First-principles data

| Formula | System | Method | Remark | net number of Mo atoms deposited per unit area per cycle at 100 °C [atoms/nm²] |
|---|---|---|---|---|
| thermal ALD of Mo on Mo(110) from MoF5, then (CH3)3CNH2 | doses: 10 Pa for 2 s then 100 Pa for 10 s, with 5 s purges | a mean-field microkinetic model on optB88-vdW//rev-vdW-DF2 (worse than guessing on published processes) | this model missed its lab check; no growth of Mo; that may be false, as this functional puts deposition too far uphill | 0.011 |